Calculated properties

Crystal, Case, Theory, Remark, Result
low-density amorphous InGaZnO4 (4.75 g/cm³), "O atom (bonded to 1 In, 1 Ga and 1 Zn; to 2 In, 1 Ga and 1 Zn without the defect; 3.53 Å from the defect) at an O vacancy holding two H (charge 0; as two H on metals; the missing O was bonded to 2 In and 1 Zn; nearest metals In at 2.1 Å, In at 2.5 Å, Zn at 2.5 Å, Zn at 2.6 Å and Zn at 3.7 Å)", r²SCAN, such values missed their lab check; a learned potential made the glass, oxygen-17 quadrupolar coupling C_Q 4.26 MHz; quadrupolar asymmetry parameter ηQ 0.01
amorphous In-Ga-Zn oxide (In:Ga:Zn = 3:1:2), "O atom (bonded to 3 In and 1 Ga at 1.94 to 2.29 Å), defect-free, quenched sample 6", r²SCAN, such values missed their lab check; a learned potential made the glass, oxygen-17 quadrupolar coupling C_Q 2.22 MHz; quadrupolar asymmetry parameter ηQ 0.76
amorphous form of In2O3, "O atom (bonded to 4 In at 2.14 to 2.23 Å) (the lower in coupling of 2 such), no defects, quench #3", HSE06 on r2SCAN geometries, such values missed their lab check; a learned potential made the glass, oxygen-17 quadrupolar coupling C_Q -1.88 MHz
amorphous In-Zn-O with In:Zn = 5:1, "O atom (bonded to 3 In and 1 Zn; 2.61 Å from the defect) at an O vacancy holding two H (charge 0; as two H on metals; the missing O was bonded to 4 In and 1 Zn; nearest metals Zn at 1.7 Å, In at 2.4 Å, In at 2.6 Å, In at 2.7 Å and In at 2.7 Å)", LAK on r2SCAN geometries, such values missed their lab check; a learned potential made the glass, oxygen-17 quadrupolar coupling C_Q -2.40 MHz
amorphous phase of In-Ga-Zn-O with 1:1:2 cation stoichiometry, "O atom (bonded to 1 Ga and 3 Zn at 1.93 to 2.03 Å), no defects, quench #3", r2SCAN with semicore states, "such values missed their lab check; a learned potential made the glass; the sign means little, as η is near 1", oxygen-17 quadrupolar coupling C_Q 0.95 MHz